First-principles data

Calculations on TlMnAs3S6 in P31c with r²SCAN shifted to the HSE06 gap yield a n⊥c (λ = 589 nm) of 2.64 and a refractive index nc at 589 nm of 3.01.